Simulation summary

| formula | method | remark | result |
|---|---|---|---|
| film of Ag(111) (Fm-3m) on CaCO3(10-11) (R-3c) | r²SCAN+rVV10 | - | shortest distance across 2.50 Å; interface dipole 0.83 eV |
| Zn(0001) on a La2SiO5(100) (X1 oxyorthosilicate type) substrate | r²SCAN+rVV10 | - | spacing 2.63 Å |
| film of Ba2In2O5(100) (Ima2) on Sr3Ti2O7(001) (I4/mmm) | r²SCAN+rVV10 | - | work of separation 1.25 J/m²; shortest distance across 2.08 Å; interface dipole 1.80 eV |
| Re(0001) on a Zr-terminated CaZrO3(010) (orthorhombic perovskite type) substrate | r²SCAN+rVV10 | this method failed a lab check: a work of adhesion's change between two substrates | work of separation 1.83 J/m²; work of adhesion (at most twice the metal's surface energy) 1.83 J/m²; contact angle 115 degrees |
| film of ZrO2(110) (Pca21) on HfO2(110) (Fm-3m) | r²SCAN+rVV10 | - | work of separation 3.72 J/m²; shortest distance across 2.13 Å; interface dipole 0.00 eV |
| PbI2 on Sb2Te2Se | r²SCAN+rVV10 | - | binding energy 10.67 meV/Å²; spacing 3.747 Å; interface dipole -0.039 eV |
| film of As2Te3(001) (C2/m) on PdS2(001) (Pbca) | r²SCAN+rVV10 | - | work of separation 0.35 J/m²; shortest distance across 3.07 Å; interface dipole -0.08 eV |
| Ti5Si3 on 3C-SiC(001) | r²SCAN | - | interface energy 2.26 J/m² |
| film of DyH2(111) (Fm-3m) on PtCoO2(01-12) (R-3m) | r²SCAN+rVV10 | - | work of separation 3.08 J/m²; shortest distance across 1.63 Å; contact potential -2.03 eV |
| AlN(0001)/TiRu interface | r²SCAN | - | interface energy 3.16 J/m² |
| AlAs(001)/ZrRu interface | r²SCAN with HSE06 band edges | this method failed its lab check | electron barrier 0.74 eV; hole barrier 1.26 eV |
| film of Ba5Ta4O15(0001) (P-3m1) on InGaO3(0001) (P63/mmc) | r²SCAN+rVV10 | - | work of separation 0.26 J/m²; shortest distance across 2.96 Å; interface dipole 0.80 eV |
| film of TiSi(001) (Pnma) on SnS2(0001) (P-3m1) | r²SCAN+rVV10 | this method failed a lab check: work of separation | work of separation 1.60 J/m² |
| β-Ga2O3(001)/ScP interface | r²SCAN with HSE06 band edges | this method failed its lab check | electron barrier 0.05 eV; hole barrier 4.14 eV |
| film of Ir(110) (Fm-3m) on SnO2(100) (P42/mnm) | r²SCAN+rVV10 | this method failed a lab check: work of separation | work of separation 2.36 J/m² |
| a-Ta0.8Tb0.2O2.3/4H-SiC | r²SCAN | a learned potential made the glass | insulator density 7.186 g/cm³; insulator's optical permittivity 3.852 |